DFT results

Calculations on rhombohedral CsLaTe2 (R-3m) with r²SCAN+rVV10 yield a crystal density of 5.10 g/cm3, an E_hull (compound itself excluded from the hull) of -110 meV atom⁻¹ and a cohesion energy of 4.26 eV/atom.
Calculations on triclinic HgO32Si8Zn15 (121) (P1) with r²SCAN yield a surface energy per unit area of 0.79 J m-2.
With r²SCAN+rVV10, we obtain for monoclinic CoNbTe2 (P21/c) a highest magnetic moment on any atom of 1.23 Bohr magnetons, a μ0M of 0.00 T, an absolute spin polarisation at the Fermi level of 0.00 % and an energy advantage of parallel spin alignment over the best alternative arrangement of -8 meV per magnetic atom.
Calculations on the (010) surface of CdC2O2N2H6I2 (P-1) with r²SCAN+rVV10 yield a valence band maximum below the vacuum level of 5.77 eV.
Calculations on Hg5Te4S (R3m) with r²SCAN yield a net magnetic moment μ of 0.00 μB/atom.
Calculations on triclinic Ag8AlBi7Cl40K8 (010) (P-1) with r²SCAN yield a surface energy per unit area of 0.13 J m-2.
Calculations on orthorhombic O4SnTi (Cmmm) with r²SCAN yield an elongation of the Wulff polyhedron of 1.16, a particle flatness (Wulff model) of 1.21, a Wulff area ratio A_{hkl}/A_total for the dominant form of 37 %, a Wulff-averaged surface energy of 1.29 J m-2, a formation energy at a particle size of 5 nm of -2.455 eV/atom and a sphericity of the Wulff shape of 0.93.
Calculations on orthorhombic Ge3La5N (100) (Pnma) with r²SCAN+rVV10 yield a surface energy per unit area of 1.13 J m-2.
Calculations on tetragonal Br2K2Na2O (I4/mmm) with the study of doping limits (r²SCAN+rVV10, against HSE06's band edges) yield an n-type pinning energy below the CBM of -0.45 eV.
With r²SCAN, against HSE06's band edges, we obtain for a C_i center in orthorhombic Mg2O3Sr (Immm) a donor depth below Ec of 2.30 eV, an acceptor level above the VBM of 3.66 eV and a deepest defect transition level, from the nearer of the VBM and CBM of 2.30 eV.
Calculations on hexagonal barium titanate (P63/mmc) with r²SCAN yield a crystal density of 5.86 g/cm3, an E_hull (compound itself excluded from the hull) of 8 meV atom⁻¹ and a cohesion energy of 6.45 eV/atom. Experimentally, it has a density of 5.806 g/cm³ (hexagonal).
With r²SCAN, we obtain for the (211) surface of ThGe (Pnma) a surface energy per unit area of 1.19 J m-2.
Calculations on monoclinic GaO3Ta (C2/m) with r²SCAN yield a calculated band-gap energy of 2.45 eV.
Calculations on tetragonal AgCaF4 (I4/mcm) with r²SCAN yield a highest magnetic moment on any atom of 0.58 Bohr magnetons, a μ0M of 0.00 T and an energy advantage of parallel spin alignment over the best alternative arrangement of -4 meV per magnetic atom.
With PBE0, we obtain for monoclinic O48Sc23TcY8 (P2) a crystal density of 4.32 g/cm3 and an E_hull (compound itself excluded from the hull) of 51 meV atom⁻¹.
With r²SCAN, we obtain for orthorhombic Fe6MnSi (Cmmm) a highest magnetic moment on any atom of 3.74 Bohr magnetons, a μ0M of 1.24 T, an absolute spin polarisation at the Fermi level of 40 % and an energy advantage of parallel spin alignment over the best alternative arrangement of -19 meV per magnetic atom.